Simulation summary

Formula & Space group & System & Method & Remark & Result \\
\hline
monoclinic PdMnO₄ & P2₁/c & - & r2SCAN & - & max. atomic spin moment m_s 2.519 μ_B \\
trigonal GaNiTlF₆ & P312 & - & BEEF-vdW & - & max. atomic spin moment m_s 1.695 μ_B \\
rhombohedral ordered Ga₀.₅Al₀.₅P₀.₁₂₅As₀.₈₇₅ & R3 & aluminum-site germanium (site 2 of 2), 1 in 8 & r2SCAN+D3(BJ) & - & max. atomic spin moment m_s 0.103 μ_B \\
β-NiB₄O₇ & - & - & WC & - & max. atomic spin moment m_s 1.627 μ_B \\
cubic FeLiCs₂Cl₆ & Fm3̄m & (110) face, 10.6 Å film & r2SCAN & not the ground state & max. atomic spin moment m_s 4.058 μ_B \\
MnAu2Ag & I-4m2 & (100) surface, 8.0 Å film & TASK & - & max. atomic spin moment m_s 4.533 μ_B \\
CdCo2F6 & P-31m & - & r2SCAN & - & max. atomic spin moment m_s 2.695 μ_B \\
monoclinic titanium trichloride (TiCl₃) & C2/c & two-dimensional (2D) nanosheet, 1 layer & HSE06+D3(BJ) & - & max. atomic spin moment m_s 0.878 μ_B \\
monoclinic VAgBaTe₃ & P2₁/m & - & HSE06 & - & max. atomic spin moment m_s 2.206 μ_B \\
MgO2 & Pa-3 & As substituting for Mg, 1 in 16 & r2SCAN & doubtful: the cell's symmetry or starting geometry may have kept it from a lower structure & max. atomic spin moment m_s 0.068 μ_B \\
KFeSSe & P2 & neutral K vacancy (site 1 of 2), 48-atom cell & HSE06 & - & max. atomic spin moment m_s 3.625 μ_B \\
rhombohedral ZrBi₂CaO₆ & R3 & neutral antisite zirconium on the bismuth sublattice (site 2 of 2), 30-atom cell & HSE06 & doubtful: differences from other cells or methods may come from unequal k-meshes, smearings or other settings & max. atomic spin moment m_s 0.209 μ_B \\
tetragonal CoUAs₂ & P4/nmm & - & HSE12s & - & max. atomic spin moment m_s 1.750 μ_B \\
rhombohedral SnTlFe₂O₆ & R3 & iron-site manganese (site 2 of 2), 1 in 8 & HSE06 & - & max. atomic spin moment m_s 4.315 μ_B \\
rhombohedral PrBa₂SbO₆ & R3̄ & - & PBEsol & - & max. atomic spin moment m_s 1.772 μ_B \\
rhombohedral Al₂VB₂O₇ & R32 & - & PBEsol & - & max. atomic spin moment m_s 2.334 μ_B \\
triclinic V₄NiCu₃O₁₄ & P1 & - & PBEsol & doubtful: the cell isn't fully relaxed & max. atomic spin moment m_s 1.441 μ_B; mixing enthalpy with respect to C2/c Cu₂V₂O₇ and C2/c Ni₂V₂O₇ -2.191 meV/atom \\
fergusonite-type europium orthotantalate & - & - & HSEsol & - & max. atomic spin moment m_s 5.962 μ_B \\
Cu3O2F2 & P21/c & (010) surface, 12.0 Å film & r2SCAN & doubtful: two programs disagree under PBEsol & max. atomic spin moment m_s 0.701 μ_B \\
hexagonal HCoOCl & P6₃mc & (112̄0) face, 6.6 Å film & r2SCAN+rVV10 & - & max. atomic spin moment m_s 2.590 μ_B \\
orthorhombic MnCa₂Se₃ & Cmcm & - & r2SCAN & - & max. atomic spin moment m_s 4.289 μ_B \\
Mg2CuTeO6 & P1 & - & mBJ & - & max. atomic spin moment m_s 0.816 μ_B \\
rhombohedral CrRbSe₂ & R3̄m & (112̄0) face, 3.8 Å film & PBEsol & - & max. atomic spin moment m_s 2.864 μ_B \\
Ca2Cu2CoO2S2 & I4/mmm & - & BEEF-vdW & doubtful & max. atomic spin moment m_s 1.130 μ_B \\
monoclinic Bi₂S₃O₁₂ & C2/c & bismuth-site germanium, 1 in 4 & r2SCAN+D3(BJ) & doubtful: differences from other cells or methods may come from unequal k-meshes, smearings or other settings & max. atomic spin moment m_s 0.217 μ_B \\
tetragonal bismuth oxyselenide (Bi₂O₂Se) & I4/mmm & selenium-site silicon, 1 in 5 & vdW-DF2 & doubtful: differences from other cells or methods may come from unequal k-meshes, smearings or other settings & max. atomic spin moment m_s 0.349 μ_B \\
monoclinic VTiCl₆ & C2/m & - & vdW-DF-cx & - & max. atomic spin moment m_s 2.313 μ_B \\
orthorhombic VTl₂Cl₃F₃ & Fmm2 & - & SCAN & - & max. atomic spin moment m_s 0.955 μ_B \\
Ru2Co2NiSi10 & - & (110) film, about 9 Å thick (on the ordered crystal's own axes), with V for the outermost Co & HSE12 & - & max. atomic spin moment m_s 2.236 μ_B \\
rhombohedral neodymium oxyfluoride & - & (0001) face, 19.5 Å film & r2SCAN & doubtful: the run may have ended in a false, metastable or unconverged electronic or spin state & max. atomic spin moment m_s 2.944 μ_B \\
tetragonal NiLaSrO₄ & I4mm & (100) face, 3.8 Å film & r2SCAN & - & max. atomic spin moment m_s 0.864 μ_B \\
Sc2Ag6As4O15N & Cm & - & LDA & - & max. atomic spin moment m_s 0.786 μ_B \\